- yttrium orthoaluminate (space group R32): MACE-MPA-0+D3(BJ) (machine-learned potential) (remark: without LO-TO splitting) maximum zone-center phonon frequency (no LO-TO splitting) 692 1/cm
- Li2AgAl (space group Fm-3m): GGA-PBEsol (remark: without LO-TO splitting) maximum zone-center phonon frequency (no LO-TO splitting) 409 1/cm
- CaAl2HfO6 (space group R32): GGA-PBE (remark: without LO-TO splitting) maximum zone-center phonon frequency (no LO-TO splitting) 762 1/cm
- ZrGeSi2O8 (space group P2/m): rigid-ion Morse (force field) (remark: without LO-TO splitting) maximum zone-center phonon frequency (no LO-TO splitting) 993 1/cm
- ordered HgS0.5Se0.5 (space group P3m1), +2% strain along the [0001] axis, no transverse cell relaxation: PET-OMat-S (machine-learned potential) (remark: without LO-TO splitting) maximum zone-center phonon frequency (no LO-TO splitting) 215 1/cm
- AgAu4Sb (space group P-6m2): PET-OMat-S (machine-learned potential) (remark: without LO-TO splitting) maximum zone-center phonon frequency (no LO-TO splitting) 133 1/cm
- AgCuCl2 (space group P3m1): RPBE (remark: without LO-TO splitting) maximum zone-center phonon frequency (no LO-TO splitting) 208 1/cm
- rocksalt lanthanum antimonide: PET-OMat-S (machine-learned potential) (remark: without LO-TO splitting) maximum zone-center phonon frequency (no LO-TO splitting) 108 1/cm